When GaNbO₄ (I4̄) (+2% uniaxial strain along [110]) is calculated with PBEsol, the total (electronic + ionic) dielectric constant is 4.3.
We ran PBEsol on KO₄Rb₂Tc (I4̄) (at 2.5 GPa) (remark: doubtful) and found that its total (electronic + ionic) dielectric constant is 7.9.
We ran PBEsol on AcLi₂NaP₂ (P3̄m1) (remark: doubtful) and found that its total (electronic + ionic) dielectric constant is 24.7.
When C₃Lu₂N₆ (R32) (+1.5% biaxial strain in the (10-10) plane) is calculated with PBEsol, the total (electronic + ionic) dielectric constant is 9.2.
We ran PBEsol on Br₄ORbV (C2) (remark: doubtful) and found that its total (electronic + ionic) dielectric constant is 8.7.
We ran r2SCAN on Be₂Hg₂S₃Se (Pm) and found that its total (electronic + ionic) dielectric constant is 13.6.
We ran PBEsol on GeO₄Sr₂ (I4/mmm) and found that its total (electronic + ionic) dielectric constant is 17.2.
When Ba₂GaNbO₆ (Fm3̄m) is calculated with PBEsol, the total (electronic + ionic) dielectric constant is 31.2.
When Mg₃NbO₈Sb (R3m) is calculated with r2SCAN+D3(BJ), the total (electronic + ionic) dielectric constant is 8.8.
We ran PBEsol on Au₂C₄KRb (I4/mmm) and found that its total (electronic + ionic) dielectric constant is 8.6.
We ran PBEsol on BeTe₄Zn₃ (P4̄m2) (+2.4% biaxial strain in the (100) plane) and found that its total (electronic + ionic) dielectric constant is 11.2.
When CaMgSe₂ (Cmcm) is calculated with PBEsol, the total (electronic + ionic) dielectric constant is 23.0.
When CaIn₂O₆Sn (R3) (-0.75% biaxial strain in the (10-10) plane) is calculated with r2SCAN, the total (electronic + ionic) dielectric constant is 11.1.
We ran PBEsol on beta-Ge₃N₄ (-3% biaxial strain in the (10-10) plane) and found that its total (electronic + ionic) dielectric constant is 10.5. Measurements on Ge3N4 (phase not stated) find a static permittivity of 6.5 (film).
When YSi2TaO8 (I-4m2) is calculated with PBEsol, the total (electronic + ionic) dielectric constant is 12.7.
We ran r2SCAN on HLi (R3m) (-4.5% biaxial strain in the (0001) plane, other dimensions held) and found that its total (electronic + ionic) dielectric constant is 11.2. Experimentally, unstrained HLi (Fm-3m) has a static permittivity of 13.2 (298 K, lithium-6 isotope).